Calculated properties

HSE06 run on Er2MoO5 in P4/m, tetragonal (remark: 4f levels left out) finished: theoretical bandgap energy = 1.35 eV
r2SCAN+rVV10 run on CsMnP in P4/nmm finished: theoretical bandgap energy = 0.89 eV
r2SCAN run on Na9Li4Fe3Zr3Ti5O27 in P3 finished: theoretical bandgap energy = 1.44 eV
r2SCAN+rVV10 run on YBiIn2O6 in P3, trigonal finished: theoretical bandgap energy = 2.34 eV
HSE06 run on MnC6O2N10H8 in Aea2 finished: theoretical bandgap energy = 4.29 eV
r2SCAN+rVV10 run on Co3In3P4 in P21 finished: theoretical bandgap energy = 0.00 eV
r2SCAN run on Mo3MnIr12 in P-6m2, hexagonal finished: theoretical bandgap energy = 0.00 eV
r2SCAN run on W9Si in P4/nmm finished: theoretical bandgap energy = 0.00 eV
r2SCAN+rVV10 run on PdIn2Se4 in P-1, triclinic finished: theoretical bandgap energy = 0.00 eV
r2SCAN run on Fe3SnSi in P4/nmm, tetragonal finished: theoretical bandgap energy = 0.00 eV
HSE06 run on HgGaF5 in C2/c, monoclinic finished: theoretical bandgap energy = 4.40 eV
r2SCAN run on Zr2RuO6 in Pca21, orthorhombic finished: theoretical bandgap energy = 0.10 eV
r2SCAN run on BaTeO2(SO4) in P-421m, tetragonal finished: theoretical bandgap energy = 3.79 eV
HSE06 run on CsNiO2 in I-42d, tetragonal finished: theoretical bandgap energy = 3.13 eV
r2SCANh run on Bi2O3 in I213 finished: theoretical bandgap energy = 2.84 eV [experimental value: Bi2O3 (β): band gap = 2.75 eV (powder, particles about 150 nm)]
r2SCAN run on MnCo2Ga4 in R-3m finished: theoretical bandgap energy = 0.00 eV
HSE06 run on NiCoMnMo4B7N7SeS7Br3Cl3 in P3 finished: theoretical bandgap energy = 1.51 eV
r2SCAN run on W4Si3 in I4/mmm, tetragonal finished: theoretical bandgap energy = 0.00 eV
r2SCAN+U run on BaCo2GeO6 in P-1, no spin finished: theoretical bandgap energy = 2.69 eV
HSE06 run on MoB2O6 in P1, triclinic finished: theoretical bandgap energy = 4.05 eV
r2SCAN run on Ca2CuSe3 in C2/m, monoclinic finished: theoretical bandgap energy = 0.89 eV
r2SCAN run on LaLu2N3 in P63/mmc, hexagonal finished: theoretical bandgap energy = 0.48 eV
r2SCAN run on CuAgC in P-3, trigonal finished: theoretical bandgap energy = 0.00 eV
r2SCAN+U run on CoNbF6 in Pc, monoclinic finished: theoretical bandgap energy = 0.90 eV